Calculated properties

Cu3TaTe4 (Fmm2, orthorhombic)
functional: r2SCAN
heat of formation: -0.3 eV per atom

CoScTe (F-43m, cubic)
functional: PBEsol
heat of formation: -0.9 eV per atom

La2MoO6 (I41/acd)
functional: HSE06
heat of formation: -3.0 eV per atom

HgAs4 (P212121, orthorhombic)
functional: r2SCAN
heat of formation: 0.0 eV per atom

Na4Bi3 (I4/mmm, tetragonal)
functional: vdW-DF3-opt2
heat of formation: -0.3 eV per atom

Mg6Se5S (C2/m, monoclinic)
functional: r2SCAN
heat of formation: -1.5 eV per atom

YBeB (P-6m2, hexagonal)
functional: r2SCAN
heat of formation: -0.2 eV per atom

ScBeSi (P63/mmc, hexagonal)
functional: r2SCAN+rVV10
heat of formation: -0.6 eV per atom

GeMo2O6 (P42/mnm, tetragonal)
functional: r2SCAN+rVV10
heat of formation: -2.0 eV per atom

SrLaSe2 (P4/mmm, tetragonal)
functional: r2SCAN+rVV10
heat of formation: -2.3 eV per atom

ScMgRuSb (F-43m)
functional: r2SCAN
heat of formation: -0.3 eV per atom

BiInSe2 (R-3m, rhombohedral)
functional: r2SCAN
heat of formation: -0.4 eV per atom

LiCa3Mg5P5S (P3m1)
functional: HSEsol
heat of formation: -1.2 eV per atom

Ba3TeO6 (I4/m, tetragonal)
functional: r2SCAN
heat of formation: -2.5 eV per atom

K3LiGeO4 (Pbca, orthorhombic)
functional: r2SCAN
heat of formation: -1.9 eV per atom

InSn5Sb6 (P3m1, trigonal)
functional: r2SCAN+rVV10
heat of formation: 0.0 eV per atom

ScIrO3 (R3c, rhombohedral)
functional: r2SCAN
heat of formation: -2.2 eV per atom

Zn3Ge2As4P2H4 (I-42d)
functional: r2SCANh
heat of formation: -0.1 eV per atom

V3SiN (Cmcm, orthorhombic)
functional: r2SCAN
heat of formation: -0.9 eV per atom

Tl2Cd3Te4 (Ibam, orthorhombic)
functional: r2SCAN
heat of formation: -0.4 eV per atom

BaTe3O8 (P42/m, tetragonal)
functional: HSE06+D3
heat of formation: -1.5 eV per atom

GeSi5 (I-4m2)
functional: r2SCAN+rVV10
heat of formation: 0.0 eV per atom

Mg2PdO4 (Cmmm, orthorhombic)
functional: r2SCAN+rVV10
heat of formation: -2.0 eV per atom

triclinic WO3
functional: r2SCAN+U
heat of formation: -2.2 eV per atom
experimental value: formation enthalpy = -843 kJ/mol (triclinic)

Sc5Si9 (Amm2, orthorhombic)
functional: PBEsol
heat of formation: -0.6 eV per atom

SrGa2N2 (R-3m)
functional: r2SCAN
heat of formation: -0.6 eV per atom

Zr5Ti2N6H2 (R-3m, rhombohedral)
functional: r2SCAN
heat of formation: -1.6 eV per atom

YNiH3 (Cmcm, orthorhombic)
functional: r2SCAN
heat of formation: -0.6 eV per atom

AgAl (P-6m2)
functional: r2SCAN+rVV10
heat of formation: 0.0 eV per atom

IOCl (R-3, rhombohedral)
functional: HSE06+D3
heat of formation: -0.1 eV per atom

Ac2O3 (P-3m1, trigonal)
functional: r2SCAN
heat of formation: -3.6 eV per atom

Tl2AgAl3Si3O12 (Cc)
functional: r2SCAN
heat of formation: -2.6 eV per atom